Calculated properties

At the HSE06 level, a Mn–S defect pair (Mn_Ga–S_N) in wurtzite gallium nitride (ground-state structure at each charge state q) (remark: the pair may not be bound; a doubtful electronic state; it may have changed its form; not checked against measurements) shows an E_f(strained) − E_f(unstrained) for q = +2 at E_F = E_VBM, hydrostatic ΔV/V_0 = +1.5% of -252 meV.